Calculated properties

Task: estimate the DFT (r2SCAN) result for orthorhombic Al₄CoY in Cmcm.
Answer: plasma frequency 4.26 eV, rms Fermi velocity 6.05 ×10⁵ m/s, resistivity times mean free path 17.2 ×10⁻¹⁶ Ω m², lowest plasma frequency 2.52 eV, highest plasma frequency 5.17 eV and resistivity times mean free path along best axis 11.3 ×10⁻¹⁶ Ω m²

Task: estimate the DFT (r2SCAN) result for hexagonal AlIr₂Mg₄Si in P6̄m2.
Answer: plasma frequency 5.08 eV, rms Fermi velocity 6.41 ×10⁵ m/s, resistivity times mean free path 14.4 ×10⁻¹⁶ Ω m², lowest plasma frequency 1.77 eV, highest plasma frequency 6.10 eV and resistivity times mean free path along best axis 10.5 ×10⁻¹⁶ Ω m²

Q: What does r²SCAN+rVV10 give for rhombohedral FeY in R3̄m?
A: The plasma frequency is 3.34 eV, the rms Fermi velocity is 3.42 ×10⁵ m/s, the resistivity times mean free path is 16.5 ×10⁻¹⁶ Ω m², the lowest plasma frequency is 2.61 eV, the highest plasma frequency is 3.64 eV and the resistivity times mean free path along best axis is 13.1 ×10⁻¹⁶ Ω m².

Q: What does DFT (r2SCAN) give for tetragonal Sn₄CuPd₃Ca₂ in P4̄m2?
A: The plasma frequency is 5.15 eV, the rms Fermi velocity is 7.17 ×10⁵ m/s, the resistivity times mean free path is 13.7 ×10⁻¹⁶ Ω m², the lowest plasma frequency is 3.70 eV, the highest plasma frequency is 5.74 eV and the resistivity times mean free path along best axis is 10.9 ×10⁻¹⁶ Ω m².

Q: What does DFT (r2SCAN) give for tetragonal Sn₄GaZn₃Sr₂ in P4̄m2?
A: The plasma frequency is 4.96 eV, the rms Fermi velocity is 10.1 ×10⁵ m/s, the resistivity times mean free path is 22.3 ×10⁻¹⁶ Ω m², the lowest plasma frequency is 1.32 eV, the highest plasma frequency is 6.01 eV and the resistivity times mean free path along best axis is 15.5 ×10⁻¹⁶ Ω m².

Q: What does DFT (r2SCAN) give for tetragonal PtMoTa₂ in P4/mmm?
A: The plasma frequency is 5.14 eV, the rms Fermi velocity is 4.70 ×10⁵ m/s, the resistivity times mean free path is 9.25 ×10⁻¹⁶ Ω m², the lowest plasma frequency is 5.14 eV, the highest plasma frequency is 5.15 eV and the resistivity times mean free path along best axis is 9.18 ×10⁻¹⁶ Ω m².

Q: What does DFT (r2SCAN) give for cubic Ta₂Ag₂O₇ in Fd3̄m?
A: The plasma frequency is 1.44 eV, the rms Fermi velocity is 1.72 ×10⁵ m/s, the resistivity times mean free path is 48.7 ×10⁻¹⁶ Ω m² and the spin polarisation of current is -94 %.

Task: estimate the DFT (r2SCAN) result for hexagonal SnGa₃Zn₃ in P6₃/mmc.
Answer: plasma frequency 6.89 eV, rms Fermi velocity 9.95 ×10⁵ m/s, resistivity times mean free path 11.1 ×10⁻¹⁶ Ω m², lowest plasma frequency 6.35 eV, highest plasma frequency 7.86 eV and resistivity times mean free path along best axis 8.89 ×10⁻¹⁶ Ω m²